Calculated properties

* cubic Ca2ScTaO6 (space group Fm-3m, no. 225): r2SCAN maximum phonon frequency at Γ (simulation cell) 919.4 cm^-1
* Au2AgCu (space group Cmmm): PBEsol mass density 15.04 g cm⁻³, average nearest-neighbour interatomic distance 2.795 Å, lattice parameter along the a axis 5.591 Å, lattice parameter b 7.837 Å, lattice parameter c 2.849 Å, mean distance between the copper site and the 12 closest atoms 2.805 Å